Simulation summary

Ge3 O8 Sn1 [#71] was studied in rigid-ion Morse (force field), where its volume equals 10.0 Å³/atom.